A lead-for-gallium substitution in Y<sub>4</sub>Cu<sub>2</sub>ZnGa (space group R-3m) (substituted fraction x = 1/4) was studied in r2SCAN+SOC (remark: doubtful: it includes the strain energy of another functional's geometry), where its substitution energy E<sub>sub</sub> equals 0.1 eV. Within r²SCAN, a lithium-for-molybdenum substitution in A15 Mo<sub>3</sub>Pt (space group Pm-3n) (substituted fraction x = 1/24) is found to have a substitution energy E<sub>sub</sub> of 0.7 eV. Within LDA, Ir substituting for Si (site 2 of 2) in SiSe2 (space group P21/c) (1 in 8) (remark: doubtful: it includes the strain energy of another functional's geometry) is found to have a substitution energy E<sub>sub</sub> of 2.6 eV. Within PET-OMat-S (machine-learned potential), a bismuth-for-antimony substitution (site 2 of 2) in B<sub>5</sub>P<sub>2</sub>AsSb<sub>2</sub> (space group R3m) (substituted fraction x = 1/6) is found to have a substitution energy E<sub>sub</sub> of 1.3 eV. Within MACE-MPA-0 (machine-learned potential), a titanium-for-niobium substitution in Cs<sub>5</sub>Nb<sub>2</sub>S<sub>4</sub>Cl<sub>9</sub> (space group Immm) (substituted fraction x = 1/4) is found to have a substitution energy E<sub>sub</sub> of -0.3 eV. Within MACE-MPA-0 (machine-learned potential), a chlorine-for-selenium substitution (site 3 of 3) in Mg<sub>3</sub>Zn<sub>5</sub>S<sub>5</sub>Se<sub>3</sub> (space group Pm) (substituted fraction x = 1/6) is found to have a substitution energy E<sub>sub</sub> of -0.2 eV. A scandium-for-titanium substitution in TiPtCu<sub>4</sub> (space group F-43m) (substituted fraction x = 1/4) was studied in r2SCAN+SOC, where its substitution energy E<sub>sub</sub> equals -0.7 eV. Eu substituting for Sr in SrPd6Sb4 (space group P-6m2) (1 in 6) was studied in GGA-PBEsol, where its substitution energy E<sub>sub</sub> equals -0.3 eV. A tellurium-for-antimony substitution (next to 1 Al and 3 In) in InAl<sub>5</sub>P<sub>4</sub>Sb<sub>2</sub> (space group P3m1) (substituted fraction x = 1/6) was studied in PET-MAD-S 1.6 (machine-learned potential), where its substitution energy E<sub>sub</sub> equals -0.4 eV. Within MS2, B substituting for Zn (site 1 of 2) in MgZnO2 (space group Pmma) (1 in 8) (remark: doubtful: it includes the strain energy of another functional's geometry) is found to have a substitution energy E<sub>sub</sub> of 2.4 eV. Nb substituting for Ta in TaFeRhZn (space group F-43m) (1 in 8) was studied in r²SCAN, where its substitution energy E<sub>sub</sub> equals 0.2 eV. A sulfur-for-tellurium substitution (next to 3 Ge and 3 Sb) in GeSb<sub>2</sub>Se<sub>2</sub>Te<sub>2</sub> (space group Cm) (substituted fraction x = 1/12) was studied in r2SCAN+rVV10, where its substitution energy E<sub>sub</sub> equals -0.2 eV. W substituting for Ca in CaGa4O7 (space group C2/c) (1 in 4) was studied in LDA (remark: doubtful: it includes the strain energy of another functional's geometry), where its substitution energy E<sub>sub</sub> equals 8.7 eV. A ruthenium-for-titanium substitution in AlB2-type titanium diboride (substituted fraction x = 1/8) was studied in MACE-MPA-0 (machine-learned potential), where its substitution energy E<sub>sub</sub> equals 3.1 eV. Within r2SCAN+D4, a selenium-for-antimony substitution in InGaPSb (space group P3m1) (substituted fraction x = 1/9) (remark: doubtful) is found to have a substitution energy E<sub>sub</sub> of -0.2 eV. An indium-for-zinc substitution in Y<sub>2</sub>Ni<sub>3</sub>ZnGe<sub>4</sub> (space group P-4m2) (substituted fraction x = 1/4) was studied in GGA-PBEsol, where its substitution energy E<sub>sub</sub> equals 0.7 eV. A gold-for-tin substitution in 4H-stannic sulfide (substituted fraction x = 1/18) was studied in GGA-PBEsol (remark: doubtful: it includes the strain energy of another functional's geometry), where its substitution energy E<sub>sub</sub> equals 1.6 eV. A cadmium-for-indium substitution in a sheet of InGeS<sub>3</sub> (substituted fraction x = 1/8) was studied in r2SCAN+D3(BJ)-ATM, where its substitution energy E<sub>sub</sub> equals 1.4 eV. A lead-for-gallium substitution (site 2 of 3) in In<sub>3</sub>Ga<sub>3</sub>SeTe<sub>5</sub> (space group Cm) (substituted fraction x = 1/9) was studied in r2SCAN+rVV10 (remark: doubtful: it includes the strain energy of another functional's geometry), where its substitution energy E<sub>sub</sub> equals 1.2 eV. Within SevenNet-0 (machine-learned potential), a mercury-for-thallium substitution in Pd<sub>3</sub>TlH (space group Pm-3m) (substituted fraction x = 1/7) is found to have a substitution energy E<sub>sub</sub> of 0.2 eV. Sb substituting for As (4-fold site) in YCuAs2 (space group C2/m) (1 in 16) was studied in r2SCAN+rVV10 (remark: doubtful: the cells may differ in a second way, such as a distortion that only some of them made, so their differences needn't come from the stated change), where its substitution energy E<sub>sub</sub> equals 0.8 eV. Pb substituting for Al in LaPt3Al2 (space group P6/mmm) (1 in 12) was studied in GGA-PBEsol, where its substitution energy E<sub>sub</sub> equals 2.6 eV. A cobalt-for-silicon substitution (site 4 of 5) in carborundum (space group P3m1) (substituted fraction x = 1/20) was studied in r²SCAN, where its substitution energy E<sub>sub</sub> equals 3.9 eV. Within r²SCAN, Na substituting for K in KHS (space group R3m) (1 in 12) is found to have a substitution energy E<sub>sub</sub> of 0.5 eV. Within r²SCAN, a bismuth-for-cadmium substitution in cadmium indium oxide (space group I4<sub>1</sub>/amd) (substituted fraction x = 1/4) is found to have a substitution energy E<sub>sub</sub> of 1.6 eV. Within r²SCAN, a copper-for-tin substitution in NaCl-type stannous selenide (substituted fraction x = 1/16) (remark: doubtful: the cells may differ in a second way, such as a distortion that only some of them made, so their differences needn't come from the stated change) is found to have a substitution energy E<sub>sub</sub> of 0.5 eV. Within r2SCAN+D3(BJ), a bismuth-for-tellurium substitution in VTeSe<sub>4</sub> (space group C2/m) (substituted fraction x = 1/6) is found to have a substitution energy E<sub>sub</sub> of -0.4 eV. Within GGA-PBEsol, a nickel-for-iron substitution in Hf<sub>4</sub>FePt (space group P4/mcc) (substituted fraction x = 1/4) is found to have a substitution energy E<sub>sub</sub> of -0.3 eV. A lithium-for-palladium substitution (site 1 of 2) in La<sub>8</sub>PtPd<sub>5</sub> (space group I-4) (substituted fraction x = 1/10) was studied in r²SCAN, where its substitution energy E<sub>sub</sub> equals 2.3 eV. Within r²SCAN, a phosphorus-for-selenium substitution in Ge<sub>4</sub>SeTe<sub>3</sub> (space group Cm) (substituted fraction x = 1/4) is found to have a substitution energy E<sub>sub</sub> of 1.0 eV. A titanium-for-tantalum substitution in Ta<sub>2</sub>V<sub>3</sub>Rh (space group P6<sub>3</sub>/mmc) (substituted fraction x = 1/12) was studied in r²SCAN, where its substitution energy E<sub>sub</sub> equals 0.0 eV. Within MACE-MPA-0 (machine-learned potential), a tin-for-chromium substitution in Z phase (NbCrN) (substituted fraction x = 1/8) is found to have a substitution energy E<sub>sub</sub> of 2.0 eV.